First-principles data

Q: What does r²SCAN give for YNiP (space group I41md)?
A: The planar-surface α_s is 52 %, the LSPR quality factor −ε′/ε″ (λ = 633 nm) is 0.17 and the reflectance R at λ = 633 nm is 50 %.

Task: estimate the r²SCAN result for MgCoB (space group Pnma, orthorhombic).
Answer: planar-surface α_s 48 %, LSPR quality factor −ε′/ε″ (λ = 250 nm) 0.44, reflectance R at λ = 250 nm 50 %, visible light transmittance of a film 10 nm thick 27 %, absolute reflectance anisotropy between polarizations at 250 nm 10 points and median-to-maximum ratio of the plasma frequencies along the three principal axes 0.85

Task: estimate the r²SCAN result for ThRuP (space group Pnma, orthorhombic).
Answer: planar-surface α_s 49 %, LSPR quality factor −ε′/ε″ (λ = 633 nm) 0.00, reflectance R at λ = 633 nm 48 %, visible light transmittance of a film 10 nm thick 22 % and absolute reflectance anisotropy between polarizations at 633 nm 1 points

Q: What does r²SCAN give for Mg3NiZnSn3 (space group Cm, monoclinic)?
A: The planar-surface α_s is 36 %, the LSPR quality factor −ε′/ε″ (λ = 633 nm) is 0.16, the reflectance R at λ = 633 nm is 44 %, the visible light transmittance of a film 10 nm thick is 36 %, the absolute reflectance anisotropy between polarizations at 633 nm is 9 points and the a* − b* is 19.